{"compound": "unsupported 8-cation-layer (101) slab cleaved from ferroelectric o-HfO2 (Pca21)", "system": "polar axis c, with 2 × (OH⁻ added on the positive face and H⁺ added on the negative face) per 36 Å² cell", "method": "r²SCAN+rVV10", "remark": "not checked against measurements; sensitive to the arrangement of H; the k-mesh can miss a band edge", "ionization potential E_vac − E_VBM at the positively polarized surface [eV]": 5.32, "IE of the P⁻ face [eV]": 5.32, "EA of the positively polarized surface [eV]": 1.42, "E_vac − E_CBM at the negative polar face [eV]": 1.42, "computed energy band gap (counting any surface states) [eV]": 3.90}
{"compound": "amorphous ternary oxide containing indium and zinc in a mole ratio of 1 to 3", "system": "O atom (bonded to 1 In and 3 Zn at 1.95 to 2.14 Å), defect-free, quenched sample 4", "method": "r2SCAN meta-GGA", "remark": "such values missed their lab check; a learned potential made the glass", "¹⁷O C_Q [MHz]": 3.16, "quadrupolar asymmetry": 0.28}
{"compound": "gas-phase dissociation Sn(allyl)2 → Sn(allyl) + allyl", "method": "B2GP-PLYP-D3(BJ)//ωB97X-D3(BJ)", "remark": "not checked against measurements", "energy required to break the bond at T = 0 K [eV]": 1.84}
{"compound": "defective WZ ZnO with an uncompensated vacancy fraction of 2.08% on the O sublattice", "system": "stress-free, Zn48O47 cell, single domain", "method": "HSE06 hybrid DFT", "remark": "not checked against measurements", "piezoelectric constant e33 [C/m2]": 1.09, "piezoelectric constant e31 [C/m2]": -0.53, "piezoelectric constant e15 [C/m2]": -0.39, "e31,f piezoelectric coefficient of a substrate-clamped film [C/m2]": -1.04}
{"compound": "the Σ33 (225)[1-10] symmetric tilt grain boundary in diamond-cubic Si", "method": "DFT (PBEsol)", "remark": "from thin grains and few k-points, so it can be tenths of an eV off", "highest occupied level relative to the bulk VBM [eV]": -0.08, "lowest unoccupied level relative to the bulk conduction band minimum [eV]": 0.07}
{"compound": "ordered Ge0.25Si0.75", "space_group": "P-4m2, tetragonal", "system": "carbon-on-silicon substitution (C_Si), an ordered alloy, on the 1c site with 4 Si neighbours at a mean 2.36 Å", "method": "r²SCAN with HSE06 band edges", "remark": "this method missed its lab check", "stable dopant charge state q (the only one) [e]": 0.00}
{"compound": "W", "space_group": "Im-3m, cubic", "system": "interstitial chlorine diffusion, under 1 bar of Cl2, as if the solution stayed dilute and no compound formed", "method": "r²SCAN+rVV10 + harmonic transition-state theory on rescaled r²SCAN geometries and vibrations", "remark": "not checked against measurements", "base-10 logarithm of the permeability in atoms per meter per second at 100 °C": -97.9, "base-10 logarithm of the permeability in atoms per meter per second at 400 °C": -46.6, "base-10 logarithm of the permeability in atoms per meter per second at 800 °C": -22.8}
{"compound": "Ag single atom on pristine 1T-phase PtS2 monolayer, free-standing", "method": "r²SCAN+rVV10", "remark": "not checked against measurements; the highest hop lies on one face, not in the crossing", "permeation barrier across the sheet, referenced to the landing site [eV]": 3.13}
{"compound": "the gas-phase dissociative ionization e⁻ + GeMe3(SiCl3) → GeMe3⁺ + SiCl3 + 2 e⁻", "method": "r²SCAN-D4//ωB97X-D3(BJ)", "remark": "not checked against measurements", "reaction threshold energy from thermochemistry at 0 K [eV]": 9.48}
{"compound": "clean AlN(0001) slab with Al adatoms in 2×2 periodicity", "system": "neutral In atom on Al's site, 1.00 nm² cell", "method": "r²SCAN+rVV10", "change in the cell's outward dipole (with In in an adatom's place, from the slab with In in the fifth atomic layer) [e Å]": -0.03, "change in the cell's outward dipole (with In in the top atomic layer (a site that bears an adatom), from the slab with In in the fifth atomic layer) [e Å]": 0.05, "change in the cell's outward dipole (with In in the top atomic layer (a threefold site), from the slab with In in the fifth atomic layer) [e Å]": 0.10, "change in the cell's outward dipole (with In in the third atomic layer, from the slab with In in the fifth atomic layer) [e Å]": 0.07}
{"compound": "molybdenite (MoS2)", "space_group": "P63/mmc, hexagonal", "system": "ruthenium at an interstitial site (Ru_i)", "method": "HSE06 hybrid DFT", "remark": "a lower state may be missing; this method missed its lab check on levels", "ZPL energy for hole capture by the -1 charge state [eV]": 0.87, "lattice relaxation energy for hole capture by the -1 charge state [eV]": 0.11, "mean phonon energy of the q → q + 1 hole-capture transition with q = -1 [meV]": 43, "lower limit of the Huang-Rhys parameter for hole capture at q = -1": 2.4, "classical barrier height E_b for nonradiative h⁺ capture at q = -1 [eV]": 1.38, "emission peak energy for radiative hole capture in charge state -1 [eV]": 0.76}
{"compound": "reaction NbCl5(g) + 11/2 SiHCl3(g) + H2(g) → NbSi2(s) + 7/2 SiCl4(g) + 15/2 HCl(g)", "method": "rev-vdW-DF2", "remark": "this method missed its lab check, putting depositions too far uphill", "electronic energy change of the reaction, ΔE [eV]": 3.76, "thermodynamic driving force as ΔG of reaction at 200 °C, each gas at 1 bar [eV]": 1.84, "thermodynamic driving force as ΔG of reaction at 300 °C, each gas at 1 bar [eV]": 1.46, "thermodynamic driving force as ΔG of reaction at 400 °C, each gas at 1 bar [eV]": 1.08}
{"compound": "bare non-crystalline InGaZnO4", "system": "surface O atom (bonded to Ga, and to C of the adsorbate; level with the adsorbate-free surface's top heavy atom) beside intact adsorbed hexafluoroacetylacetone (enol), coverage 0.86 per nm²", "method": "r²SCAN ΔSCF on r²SCAN+rVV10 geometries", "remark": "its lab check passed, but had no case like this; one small patch, and a learned potential made the glass; at best metastable, as a reacted form is lower; a bond of the surface opens", "oxygen 1s ionisation energy referred to the adsorbate-free surface's vacuum level after calibration against a single measured line [eV]": 537.73, "oxygen 1s core-electron binding energy shift (ΔCEBE) from the same level in the substrate [eV]": 1.69, "O 1s XPS shift due to initial-state effects, measured from the substrate's own peak [eV]": 0.71, "final-state contribution to the O 1s core-level shift relative to the substrate peak [eV]": 0.98}
{"compound": "amorphous ternary oxide containing indium and zinc in a mole ratio of 1 to 2", "system": "Zn atom (bonded to 4 O; 3.87 Å from the defect) at an O vacancy holding two H (charge +2; as one H on metal and a hydroxyl; the missing O was bonded to 2 In and 2 Zn; nearest metals Zn at 1.9 Å, In at 2.0 Å, In at 2.3 Å, Zn at 3.0 Å and Zn at 3.5 Å)", "method": "HSE06 on r²SCAN geometries", "remark": "such values missed their lab check; a learned potential made the glass", "C_Q(⁶⁷Zn) [MHz]": -7.1}
{"compound": "Cu", "space_group": "Fm-3m", "system": "randomly placed Cl atoms on Cu sites, 2.9 per 100 lattice sites", "method": "r²SCAN on PBEsol geometries", "g(E_F), electronic density of states per atom at the Fermi level [states/(eV atom)]": 0.28}
{"compound": "gas-phase reaction HfI4 + H2S → HfI3(SH) + HI", "method": "transition-state theory on CCSD(T)//PBE0-D3(BJ)", "remark": "not checked against measurements; the barrier from the reactants' complex may be much higher", "decadic logarithm of the rate per molecule (s⁻¹) at T = 200 °C with 100 Pa of the co-reactant": -4.9, "decadic logarithm of the rate per molecule (s⁻¹) at T = 300 °C with 100 Pa of the co-reactant": -3.5, "decadic logarithm of the rate per molecule (s⁻¹) at T = 400 °C with 100 Pa of the co-reactant": -2.4}
{"compound": "activated complex through which HI oxidatively adds to PtCl2(CO) in the gas phase to yield PtHCl2I(CO)", "system": "singlet path", "method": "ωB97X-D3(BJ)", "I···H separation in the bond undergoing cleavage [Å]": 2.24, "Mayer bond order (MBO) of the I–H bond being broken": 0.31, "bond-forming Pt···I distance [Å]": 2.55, "MBO of the forming Pt–I bond": 0.81, "bond-forming Pt···H distance [Å]": 1.56, "MBO of the forming Pt–H bond": 0.72}
{"compound": "Al3Sc", "space_group": "Pm-3m, cubic", "system": "γ-line for a rigid shift of 1/6[11-2] on the (111) plane, between atomic planes 2.38 Å apart, under 2% compressive biaxial strain in the plane", "method": "PBEsol on r²SCAN geometries", "remark": "not checked against measurements", "unstable stacking fault energy γ_usf with relaxation only normal to the slip plane [mJ/m²]": 574, "GSFE at full slip (normal relaxation only) [mJ/m²]": 524}
{"compound": "AlCl3 on H-covered Ru(0001) (θ_H = 1 ML, fcc hollows)", "system": "coverage 0.99 per nm², intact", "method": "r²SCAN+rVV10", "Bader net charge on the adsorbed molecule or its fragments [e]": -0.01, "Δφ upon adsorption [eV]": 1.21}
{"compound": "aqueous [Si(C7H4O3)(OH)3]⁻ ion", "system": "trigonal bipyramidal, singlet, ligand bound by 1 carboxyl O and 1 phenolic O; ligand, in any protonation state: salicylate", "method": "ωB97M-V/SMD//B3LYP-D4 with no outer waters", "intrinsic atomic orbital (IAO) charge of the Si atom [e]": 1.88, "intrinsic atomic orbital charge on the salicylate ligand [e]": -1.25, "average intrinsic atomic orbital (IAO) charge per OH ligand [e]": -0.54, "IAO partial charge of the most positively charged hydrogen atom [e]": 0.403}
{"compound": "SiMe3(NMe2) adsorbed on bare monoclinic WO3(001)", "system": "coverage 0.92 per nm², intact", "method": "ωB97M-V//r²SCAN+rVV10", "remark": "not checked against measurements", "adsorption energy, negative when adsorption is favourable [eV]": -1.04}
{"compound": "γ-MoNi3", "system": "with the a axis shorter than b", "method": "PBEsol + Boltzmann transport", "remark": "the same calculation in r2SCAN missed its lab check", "a-axis phonon-limited resistivity at 295 K [μΩ cm]": 44.6, "phonon-limited electrical resistivity along b at 295 K [μΩ cm]": 9.67, "c-axis phonon-limited resistivity at 295 K [μΩ cm]": 60.2, "phonon-limited electrical resistivity at 295 K, averaged over directions [μΩ cm]": 21.1}
{"compound": "an isolated pair of neutral Mg and Sc atoms", "system": "lowest electronic state found, positive if the Sc end is positive", "method": "scalar-relativistic r²SCAN", "electric dipole moment μ(r = 2.8 Å) [D]": 1.28}
{"compound": "MoO(C6H6) on the (110) surface of molybdenum precovered with 10.7 oxygen atoms per nm²", "system": "1.12 nm² cell", "method": "optB88-vdW//rev-vdW-DF2", "remark": "the same calculation in rev-vdW-DF2 missed its lab check on clean surfaces; the layer rearranges into a higher form than its reference, and a lower one may exist; the layer has a lower arrangement that the search missed; it binds differently on the clean surface", "ΔΔE_ads vs. clean surface (positive = weaker binding) [eV]": 0.98}